DFT results

Within DFT-r2SCAN, tetragonal Mo4Sc (No. 87) is found to have an E_f of 0.05 eV per atom. Within r2SCAN+U, trigonal GaFe2Ba3O9 (No. 164) is found to have an E_f of -2.19 eV per atom. hexagonal Ti2At3Cl3 (No. 189) was studied in r2SCAN+rVV10, where its E_f equals -1.31 eV per atom. monoclinic PaBiS3 (No. 11) was studied in r2SCAN+rVV10, where its E_f equals -1.27 eV per atom. TiFeRuGa (I-4m2) was studied in DFT-r2SCAN, where its E_f equals -0.43 eV per atom. Within DFT-r2SCAN, monoclinic Li2PbO6H6 (No. 14) is found to have an E_f of -1.29 eV per atom. hexagonal Ta4NiS8 (No. 194) was studied in DFT-r2SCAN, where its E_f equals -1.17 eV per atom. Within r2SCAN+rVV10, TlPbInCl6 (P312) is found to have an E_f of -1.37 eV per atom. Within DFT-r2SCAN, Ba2Pt6InAs (R-3m) is found to have an E_f of -0.72 eV per atom. monoclinic K2H2P2O6·H2O (No. 14) was studied in DFT-r2SCAN, where its E_f equals -1.82 eV per atom. Within r2SCAN+rVV10, Cs3NpSe4 (Cmmm) is found to have an E_f of -1.39 eV per atom. Within r2SCAN+U, NiAl2O4 (Cm) is found to have an E_f of -2.77 eV per atom. As measured, NiAl2O4 (Fd-3m) has a formation enthalpy of -1915.9 kJ/mol (298 K). Within DFT-r2SCAN, MnNi2Au (P4/mmm) is found to have an E_f of -0.17 eV per atom. Within DFT-r2SCAN, Pd6AgZn2 (Fmmm) is found to have an E_f of -0.30 eV per atom. hexagonal Nb4C3As (No. 194) was studied in DFT-r2SCAN, where its E_f equals -0.68 eV per atom. Within DFT-r2SCAN, tetragonal AgPt4Ca2Sb3 (No. 115) is found to have an E_f of -0.72 eV per atom.